Calculated properties

According to DFT (r2SCAN), Sc3Ga5 (Pnma) has a scandium 3d occupation number per atom of 1.9, a mean energy of the filled scandium 3d states measured from the Fermi level of -1.73 eV, a gallium 4s occupation number per atom of 1.1, a mean energy of the filled gallium 4s states measured from the Fermi level of -6.41 eV, a gallium 4p occupation number per atom of 2.3 and a mean energy of the filled gallium 4p states measured from the Fermi level of -3.10 eV.
At the r2SCAN+rVV10 level, Ba6As2PS (P21/c) shows a phosphorus 3p occupation number per atom of 5.0, a mean energy of the filled phosphorus 3p states measured from the Fermi level of -1.96 eV, a sulfur 3p occupation number per atom of 5.5 and a mean energy of the filled sulfur 3p states measured from the Fermi level of -3.80 eV.
At the DFT (r2SCAN) level, Y6Cu5Ag (Cmmm) shows an yttrium 4d occupation number per atom of 2.2, a mean energy of the filled yttrium 4d states measured from the Fermi level of -1.95 eV, a copper 3d occupation number per atom of 9.7, a mean energy of the filled copper 3d states measured from the Fermi level of -3.12 eV, a silver 4d occupation number per atom of 9.7 and a mean energy of the filled silver 4d states measured from the Fermi level of -5.48 eV.
According to r2SCAN+rVV10, C12H16Cl2CuN4O2 (P-1) has a nitrogen 2p occupation number per atom of 3.5, a mean energy of the filled nitrogen 2p states measured from the valence band edge of -4.90 eV, a hydrogen 1s occupation number per atom of 0.7, a mean energy of the filled hydrogen 1s states measured from the valence band edge of -5.71 eV, a copper 3d occupation number per atom of 9.3 and a mean energy of the filled copper 3d states measured from the valence band edge of -2.15 eV.
At the r2SCAN+U level, Ba3Fe10SnO20 (C2/m) shows a tin 5p occupation number per atom of 0.9, a mean energy of the filled tin 5p states measured from the valence band edge of -4.00 eV, an oxygen 2p occupation number per atom of 5.2 and a mean energy of the filled oxygen 2p states measured from the valence band edge of -2.44 eV.
At the r2SCAN+U level, La3CoO7 (Cmcm) shows a lanthanum 5d occupation number per atom of 1.1, a mean energy of the filled lanthanum 5d states measured from the Fermi level of -2.23 eV, a lanthanum 4f occupation number per atom of 0.2, a mean energy of the filled lanthanum 4f states measured from the Fermi level of -1.29 eV, a cobalt 3d occupation number per atom of 6.8 and a mean energy of the filled cobalt 3d states measured from the Fermi level of -4.57 eV.
At the r2SCAN+rVV10 level, C26H22Cu3N8O10 (P-1) shows a copper 3d occupation number per atom of 9.5, a mean energy of the filled copper 3d states measured from the valence band edge of -1.53 eV, a carbon 2p occupation number per atom of 2.3, a mean energy of the filled carbon 2p states measured from the valence band edge of -6.14 eV, an oxygen 2p occupation number per atom of 4.8 and a mean energy of the filled oxygen 2p states measured from the valence band edge of -4.28 eV.
At the DFT (r2SCAN) level, RaSrGa4O8 (Imm2) shows a gallium 4s occupation number per atom of 0.5, a mean energy of the filled gallium 4s states measured from the valence band edge of -4.92 eV, a gallium 4p occupation number per atom of 0.8, a mean energy of the filled gallium 4p states measured from the valence band edge of -2.82 eV, an oxygen 2p occupation number per atom of 5.1 and a mean energy of the filled oxygen 2p states measured from the valence band edge of -1.46 eV.
At the DFT (r2SCAN) level, K2USnO6 (Fm-3m) shows a tin 5s occupation number per atom of 0.7, a mean energy of the filled tin 5s states measured from the valence band edge of -6.31 eV, a tin 5p occupation number per atom of 0.9, a mean energy of the filled tin 5p states measured from the valence band edge of -3.55 eV, an oxygen 2p occupation number per atom of 4.8 and a mean energy of the filled oxygen 2p states measured from the valence band edge of -1.76 eV.
At the DFT (r2SCAN) level, V6MnRh (Amm2) shows a vanadium 3d occupation number per atom of 4.0, a mean energy of the filled vanadium 3d states measured from the Fermi level of -1.67 eV, a manganese 3d occupation number per atom of 5.9, a mean energy of the filled manganese 3d states measured from the Fermi level of -1.95 eV, a rhodium 4d occupation number per atom of 8.2 and a mean energy of the filled rhodium 4d states measured from the Fermi level of -3.99 eV.
At the r2SCAN+rVV10 level, Cs2Y2NpSe6 (C2/m) shows a cesium 5p occupation number per atom of 6.0, a mean energy of the filled cesium 5p states measured from the valence band edge of -8.06 eV, an yttrium 4d occupation number per atom of 1.7, a neptunium 6d occupation number per atom of 2.3, a neptunium 5f occupation number per atom of 3.9 and a mean energy of the filled neptunium 5f states measured from the valence band edge of -0.48 eV.
According to DFT (r2SCAN), MoPd2Zn (P4/mmm) has a molybdenum 4d occupation number per atom of 5.2, a mean energy of the filled molybdenum 4d states measured from the Fermi level of -2.60 eV, a palladium 4d occupation number per atom of 9.3, a mean energy of the filled palladium 4d states measured from the Fermi level of -3.60 eV, a zinc 3d occupation number per atom of 10 and a mean energy of the filled zinc 3d states measured from the Fermi level of -7.56 eV.
At the DFT (r2SCAN) level, Fe4Pt15Cu (P4/mmm) shows an iron 3d occupation number per atom of 6.3, a mean energy of the filled iron 3d states measured from the Fermi level of -4.19 eV, a platinum 5d occupation number per atom of 9.0, a mean energy of the filled platinum 5d states measured from the Fermi level of -3.63 eV, a copper 3d occupation number per atom of 9.7 and a mean energy of the filled copper 3d states measured from the Fermi level of -2.25 eV.
According to DFT (r2SCAN), HfAu4Zn5 (P4/mmm) has a hafnium 5d occupation number per atom of 3.6, a mean energy of the filled hafnium 5d states measured from the Fermi level of -1.89 eV, a gold 5d occupation number per atom of 9.8, a mean energy of the filled gold 5d states measured from the Fermi level of -5.14 eV, a zinc 3d occupation number per atom of 10 and a mean energy of the filled zinc 3d states measured from the Fermi level of -7.78 eV.
At the DFT (r2SCAN) level, BiPdIrO6 (P42nm) shows a bismuth 6s occupation number per atom of 1.4, a mean energy of the filled bismuth 6s states measured from the Fermi level of -9.20 eV, a bismuth 6p occupation number per atom of 1.1, a mean energy of the filled bismuth 6p states measured from the Fermi level of -5.63 eV, a palladium 4d occupation number per atom of 8.1 and a mean energy of the filled palladium 4d states measured from the Fermi level of -3.89 eV.
According to DFT (r2SCAN), CsHgHF6 (Cm) has a fluorine 2p occupation number per atom of 5.6 and a mean energy of the filled fluorine 2p states measured from the valence band edge of -2.37 eV.
At the DFT (r2SCAN) level, Mn4AlGe (Pmc21) shows a germanium 4p occupation number per atom of 3.4 and a mean energy of the filled germanium 4p states measured from the Fermi level of -3.95 eV.
According to DFT (r2SCAN), K2ZnCl2F2 (I4/mmm) has a fluorine 2p occupation number per atom of 5.8 and a mean energy of the filled fluorine 2p states measured from the valence band edge of -2.31 eV.
At the r2SCAN+rVV10 level, LiMnIn4Se8 (R3m) shows a manganese 3d occupation number per atom of 5.3, a mean energy of the filled manganese 3d states measured from the Fermi level of -3.45 eV, an indium 5s occupation number per atom of 1.0, a mean energy of the filled indium 5s states measured from the Fermi level of -6.34 eV, an indium 5p occupation number per atom of 1.6 and a selenium 4p occupation number per atom of 4.6.
At the r2SCAN+rVV10 level, C22H20N2O8 (P-1) shows a nitrogen 2p occupation number per atom of 3.8 and a mean energy of the filled nitrogen 2p states measured from the valence band edge of -8.21 eV.
At the DFT (r2SCAN) level, Cu2BeSiS4 (I-42m) shows a copper 3d occupation number per atom of 9.8, a mean energy of the filled copper 3d states measured from the valence band edge of -2.02 eV, a silicon 3p occupation number per atom of 2.2, a sulfur 3p occupation number per atom of 4.7 and a mean energy of the filled sulfur 3p states measured from the valence band edge of -4.61 eV.
According to DFT (r2SCAN), Y4In2O (P21/m) has an yttrium 4d occupation number per atom of 1.7, a mean energy of the filled yttrium 4d states measured from the Fermi level of -1.96 eV, an indium 5s occupation number per atom of 1.2, a mean energy of the filled indium 5s states measured from the Fermi level of -5.43 eV, an indium 5p occupation number per atom of 2.7 and a mean energy of the filled indium 5p states measured from the Fermi level of -1.33 eV.
At the DFT (r2SCAN) level, Ca2Pd4SnSi3 (P-4m2) shows a palladium 4d occupation number per atom of 9.3, a mean energy of the filled palladium 4d states measured from the Fermi level of -3.89 eV, a tin 5s occupation number per atom of 1.4, a mean energy of the filled tin 5s states measured from the Fermi level of -7.88 eV, a tin 5p occupation number per atom of 2.9 and a mean energy of the filled tin 5p states measured from the Fermi level of -3.52 eV.
According to r2SCAN+U, Ca3Cu2Ni(PO4)4 (P21) has an oxygen 2p occupation number per atom of 5.1 and a mean energy of the filled oxygen 2p states measured from the valence band edge of -3.01 eV.
At the DFT (r2SCAN) level, Rh2UO6 (P42/mnm) shows a rhodium 4d occupation number per atom of 7.2, a mean energy of the filled rhodium 4d states measured from the valence band edge of -2.91 eV, a uranium 6d occupation number per atom of 1.6, a mean energy of the filled uranium 6d states measured from the valence band edge of -5.42 eV, a uranium 5f occupation number per atom of 2.5 and a mean energy of the filled uranium 5f states measured from the valence band edge of -3.18 eV.
According to r2SCAN+U, Egyptian blue (calcium copper tetrasilicate) has a copper 3d occupation number per atom of 9.2, a mean energy of the filled copper 3d states measured from the valence band edge of -3.10 eV, a silicon 3p occupation number per atom of 0.9, a mean energy of the filled silicon 3p states measured from the valence band edge of -5.45 eV, an oxygen 2p occupation number per atom of 5.2 and a mean energy of the filled oxygen 2p states measured from the valence band edge of -3.45 eV.
According to DFT (r2SCAN), BaHf2F11 (Ibam) has a barium 5p occupation number per atom of 5.9, a mean energy of the filled barium 5p states measured from the Fermi level of -7.82 eV, a hafnium 5d occupation number per atom of 1.4, a mean energy of the filled hafnium 5d states measured from the Fermi level of -2.67 eV, a fluorine 2p occupation number per atom of 5.6 and a mean energy of the filled fluorine 2p states measured from the Fermi level of -1.44 eV.
At the r2SCAN+rVV10 level, LiPb2PaS5 (Cmc21) shows a sulfur 3p occupation number per atom of 4.6 and a mean energy of the filled sulfur 3p states measured from the valence band edge of -2.11 eV.
At the DFT (r2SCAN) level, silver(I) hexafluoroantimonate (P42/mcm) shows a silver 4d occupation number per atom of 9.9, a mean energy of the filled silver 4d states measured from the valence band edge of -0.39 eV, an antimony 5s occupation number per atom of 0.6, a mean energy of the filled antimony 5s states measured from the valence band edge of -9.32 eV, an antimony 5p occupation number per atom of 0.8 and a mean energy of the filled antimony 5p states measured from the valence band edge of -6.16 eV.
According to r2SCAN+rVV10, Se2F (P1) has a selenium 4p occupation number per atom of 3.5, a mean energy of the filled selenium 4p states measured from the valence band edge of -3.63 eV, a fluorine 2p occupation number per atom of 5.5 and a mean energy of the filled fluorine 2p states measured from the valence band edge of -4.68 eV.
According to DFT (r2SCAN), Au2ZnGa (P4/mmm) has a gallium 4p occupation number per atom of 2.4 and a mean energy of the filled gallium 4p states measured from the Fermi level of -4.42 eV.
According to DFT (r2SCAN), ScNiIr2 (P4/mmm) has a scandium 3d occupation number per atom of 2.0, a mean energy of the filled scandium 3d states measured from the Fermi level of -2.82 eV, a nickel 3d occupation number per atom of 8.8, a mean energy of the filled nickel 3d states measured from the Fermi level of -1.85 eV, an iridium 5d occupation number per atom of 8.0 and a mean energy of the filled iridium 5d states measured from the Fermi level of -2.94 eV.